Computed values

Calculations on AlB2-type molybdenum diboride with DFT-PBEsol yield a resistivity times mean free path, ρλ (in the basal plane) of 5.537 10⁻¹⁶ Ω m² and a resistivity times mean free path, ρλ (along c) of 4.528 10⁻¹⁶ Ω m².
Calculations on AlB2-type YB2 (space group P6/mmm) with DFT-PBEsol yield a resistivity times mean free path, ρλ (in the basal plane) of 10.17 10⁻¹⁶ Ω m² and a resistivity times mean free path, ρλ (along c) of 14.19 10⁻¹⁶ Ω m².
With DFT-PBE, we obtain for Pt (space group Fm-3m) (+1.5% biaxial strain in the (001) plane) a resistivity times mean free path, ρλ (in the basal plane) of 3.690 10⁻¹⁶ Ω m², a resistivity times mean free path, ρλ (along c) of 3.585 10⁻¹⁶ Ω m², an energy relative to the unstrained cell of 3.637 meV/atom and a mean in-plane stress, positive in tension of 2.583 GPa.
With PBE+D4, we obtain for cubic aluminium (Al) (space group Fm-3m) (-0.75% (001) biaxial strain) a resistivity times mean free path, ρλ (in the basal plane) of 5.028 10⁻¹⁶ Ω m² and a resistivity times mean free path, ρλ (along c) of 4.987 10⁻¹⁶ Ω m².
Calculations on hexagonal Pd2La (space group P6/mmm) (fixed LaCu2 cell) with DFT (r2SCAN) yield a resistivity times mean free path, ρλ (in the basal plane) of 13.38 10⁻¹⁶ Ω m² and a resistivity times mean free path, ρλ (along c) of 15.91 10⁻¹⁶ Ω m².
With PW91, we obtain for hcp elemental magnesium (space group P63/mmc) a resistivity times mean free path, ρλ (in the basal plane) of 9.784 10⁻¹⁶ Ω m² and a resistivity times mean free path, ρλ (along c) of 8.797 10⁻¹⁶ Ω m².
Calculations on hexagonal In2SnNi3 (space group P-6m2) with DFT-PBEsol yield a resistivity times mean free path, ρλ (in the basal plane) of 21.04 10⁻¹⁶ Ω m², a resistivity times mean free path, ρλ (along c) of 7.184 10⁻¹⁶ Ω m², a Poisson's ratio (Hill average) of 0.296, a longitudinal speed of sound in a polycrystal of 4.841 km/s, a transverse speed of sound in a polycrystal of 2.607 km/s and an elastic Debye temperature of 338.6 K.
With DFT (r2SCAN), we obtain for rhombohedral Ti2CO (space group R-3m) (fixed Ti2CN cell) a resistivity times mean free path, ρλ (in the basal plane) of 6.900 10⁻¹⁶ Ω m² and a resistivity times mean free path, ρλ (along c) of 20.77 10⁻¹⁶ Ω m².
Calculations on rock salt yttrium monoselenide (+1% (001) biaxial strain) with DFT-PBEsol yield a resistivity times mean free path, ρλ (in the basal plane) of 10.68 10⁻¹⁶ Ω m², a resistivity times mean free path, ρλ (along c) of 10.37 10⁻¹⁶ Ω m², an energy relative to the unstrained cell of 3.408 meV/atom and a mean in-plane stress, positive in tension of 2.253 GPa.
With DFT-PBEsol, we obtain for tetragonal ordered PdGe0.5Si0.5 (space group P4/mmm) a resistivity times mean free path, ρλ (in the basal plane) of 9.288 10⁻¹⁶ Ω m², a resistivity times mean free path, ρλ (along c) of 6.800 10⁻¹⁶ Ω m² and a Poisson's ratio (Hill average) of 0.460.
With DFT-PBEsol, we obtain for Hf2Pd (space group I4/mmm) (-1% biaxial strain in the (001) plane) a resistivity times mean free path, ρλ (in the basal plane) of 12.16 10⁻¹⁶ Ω m², a resistivity times mean free path, ρλ (along c) of 11.66 10⁻¹⁶ Ω m², an energy relative to the unstrained cell of 2.191 meV/atom and a mean in-plane stress, positive in tension of -1.620 GPa.
Calculations on tetragonal Al2NbTi (space group I-4m2) with DFT (r2SCAN) yield a resistivity times mean free path, ρλ (in the basal plane) of 14.97 10⁻¹⁶ Ω m² and a resistivity times mean free path, ρλ (along c) of 11.02 10⁻¹⁶ Ω m².
Measurements on CuZn (Pm-3m) find a Poisson's ratio of 0.356 (298 K, adiabatic, Hill average of single-crystal elastic constants, ultrasonic). Measurements on CuZn (β' (CsCl type), Pm-3m) find a Debye temperature of 249 K (Debye model fit to recoilless fraction, Mössbauer recoilless fraction). Calculations on hexagonal CuZn (space group P63/mmc) with DFT-PBEsol yield a resistivity times mean free path, ρλ (in the basal plane) of 6.867 10⁻¹⁶ Ω m², a resistivity times mean free path, ρλ (along c) of 7.569 10⁻¹⁶ Ω m², a Poisson's ratio (Hill average) of 0.338, a longitudinal speed of sound in a polycrystal of 4.792 km/s, a transverse speed of sound in a polycrystal of 2.373 km/s and an elastic Debye temperature of 343.0 K.
With DFT (LDA), we obtain for SiTaC2 (space group R-3m) a resistivity times mean free path, ρλ (in the basal plane) of 11.75 10⁻¹⁶ Ω m² and a resistivity times mean free path, ρλ (along c) of 8.655 10⁻¹⁶ Ω m².
Calculations on trigonal WTaN (space group P3m1) (fixed TaWC cell) with DFT (r2SCAN) yield a resistivity times mean free path, ρλ (in the basal plane) of 7.113 10⁻¹⁶ Ω m² and a resistivity times mean free path, ρλ (along c) of 5.615 10⁻¹⁶ Ω m².
With DFT-PBEsol, we obtain for AlCu (space group R-3m) (on the lattice of PtCu) a resistivity times mean free path, ρλ (in the basal plane) of 7.537 10⁻¹⁶ Ω m² and a resistivity times mean free path, ρλ (along c) of 9.753 10⁻¹⁶ Ω m².
With DFT (r2SCAN), we obtain for tetragonal InTi2 (space group I4/mmm) (fixed Ti2Cd cell) a resistivity times mean free path, ρλ (in the basal plane) of 7.540 10⁻¹⁶ Ω m² and a resistivity times mean free path, ρλ (along c) of 15.67 10⁻¹⁶ Ω m².
Calculations on hcp zinc metal with DFT-PBEsol yield a resistivity times mean free path, ρλ (in the basal plane) of 10.32 10⁻¹⁶ Ω m² and a resistivity times mean free path, ρλ (along c) of 7.548 10⁻¹⁶ Ω m².
With DFT-PBEsol, we obtain for rock salt tantalum(IV) carbide (+0.5% (001) biaxial strain) a resistivity times mean free path, ρλ (in the basal plane) of 6.928 10⁻¹⁶ Ω m², a resistivity times mean free path, ρλ (along c) of 7.007 10⁻¹⁶ Ω m², an energy relative to the unstrained cell of 1.520 meV/atom and a mean in-plane stress, positive in tension of 4.379 GPa.
Calculations on hexagonal lutecium (Lu) (space group P63/mmc) with DFT (r2SCAN) yield a resistivity times mean free path, ρλ (in the basal plane) of 15.46 10⁻¹⁶ Ω m² and a resistivity times mean free path, ρλ (along c) of 5.897 10⁻¹⁶ Ω m².
With DFT-PBEsol, we obtain for sudburyite (palladium monoantimonide) (space group P63/mmc) (+2% (0001) biaxial strain) a resistivity times mean free path, ρλ (in the basal plane) of 9.424 10⁻¹⁶ Ω m², a resistivity times mean free path, ρλ (along c) of 10.76 10⁻¹⁶ Ω m², an energy relative to the unstrained cell of 8.467 meV/atom and a mean in-plane stress, positive in tension of 3.282 GPa.
With DFT (r2SCAN), we obtain for 1T-palladium ditelluride (+1.6% (0001) biaxial strain) a resistivity times mean free path, ρλ (in the basal plane) of 13.68 10⁻¹⁶ Ω m², a resistivity times mean free path, ρλ (along c) of 16.35 10⁻¹⁶ Ω m², an energy relative to the unstrained cell of 4.900 meV/atom and a mean in-plane stress, positive in tension of 1.965 GPa.
Calculations on fcc copper (-2.4% biaxial strain parallel to (001), zero out-of-plane strain) with vdW-DF-cx yield a resistivity times mean free path, ρλ (in the basal plane) of 6.348 10⁻¹⁶ Ω m², a resistivity times mean free path, ρλ (along c) of 6.274 10⁻¹⁶ Ω m², an energy relative to the unstrained cell of 14.42 meV/atom and a mean in-plane stress, positive in tension of -9.328 GPa.
Calculations on rhombohedral yttrium hypocarbide (Y2C) (space group R-3m) with DFT (r2SCAN) yield a resistivity times mean free path, ρλ (in the basal plane) of 16.50 10⁻¹⁶ Ω m² and a resistivity times mean free path, ρλ (along c) of 50.59 10⁻¹⁶ Ω m².